According to PBEsol, TaTiCN [R3m] has a V/N of 10 Å³ per atom.